DFT results

According to DFT-PBEsol, a neutral vacant Cd site (site 1 of 2) in Li$_{4}$Cd$_{2}$SiGeO$_{8}$ [Pm] (32-atom cell, from the pure elements) has a formation energy of 5.35 eV.
According to MACE-MPA-0 (machine-learned potential), a neutral Ge vacancy (site 1 of 5) in Ge5Si [P63mc] (36-atom cell, Ge-rich) has a formation energy of 2.07 eV.
At the MACE-MPA-0 (machine-learned potential) level, rock-salt germanium carbide [Fm-3m] shows a Voigt–Reuss–Hill shear modulus of 98.15 GPa, a Hill Young's modulus E$_{H}$ of 246.6 GPa, a C$_{11}$ of 259.9 GPa, a C$_{12}$ of 123.1 GPa and a C$_{44}$ of 125.0 GPa.
According to r2SCAN+rVV10, a P-for-S substitution (site 3 of 4) in ordered Ta$_{0.75}$Nb$_{0.25}$S$_{2}$ [C2/m] (12.5% P) has a D(E) averaged from about 0.4 eV below to about 0.4 eV above E$_{F}$ of 0.408 states/eV per atom.
According to DFT-PBE, CoNiSi4 [R-3m] has a heat of formation of -0.44 eV atom⁻¹.
According to DFT-PBE, NiAgIn$_{3}$ [P3m1] has a bulk modulus K of 68 GPa.
According to DFT-r2SCAN, the (001) surface plane of Al$_{4}$GeO$_{8}$ [C2/m] (22.8 Å film) has an electron affinity (EA) of 4.40 eV.
According to rev-vdW-DF2, a nanosheet of GeO (germanous oxide) [P4/nmm] (5 layers) has an energy of cleavage of 0.50 J/m².
At the PW91 level, InSbGaAl$_{2}$As$_{5}$ [Cm] shows a conduction-band effective mass of 0.22 m_e.
According to DFT (LDA), the (101) surface plane of BaFe$_{2}$P$_{2}$ [I4/mmm] (14.5 Å film) (remark: doubtful: it includes the strain energy of another functional's geometry) has a surface energy of 1.92 J/m².
At the GLLB-SC level, the (11-20) surface plane of wurtzite zinc monosulfide (5.8 Å film) shows a calculated direct band gap of 4.770 eV. In the lab, bulk ZnS (2H, P63mc) shows a band gap of 3.91 eV (2 K, gap at Gamma).
According to DFT-PBE, the (10-10) surface plane of Cs$_{2}$ZrF$_{6}$ (caesium hexafluorozirconate) [P-3m1] (21.4 Å film) (remark: doubtful: it includes the strain energy of another functional's geometry) has a surface energy of 0.08 J/m².
At the DFT-PBEsol level, the (110) surface plane of RuCoAl$_{2}$ [P4/mmm] (6.2 Å film) shows a surface energy of 2.49 J/m².
At the DFT (LDA) level, ordered Ge$_{0.25}$Si$_{0.75}$O$_{2}$ [C2] shows a calculated max. energy gap near E$_{F}$ of 4.933 eV and a calculated occupied-unoccupied gap of 4.933 eV.
At the PET-OMAD-S (machine-learned potential) level, ordered Sc$_{0.75}$Al$_{0.25}$N [Pm-3m] shows a heat of formation of -1.80 eV atom⁻¹.
At the DFT-PBE level, GaAlAsSb [R3m] (remark: without LO-TO splitting) shows a highest Γ-point phonon frequency of 311 1/cm.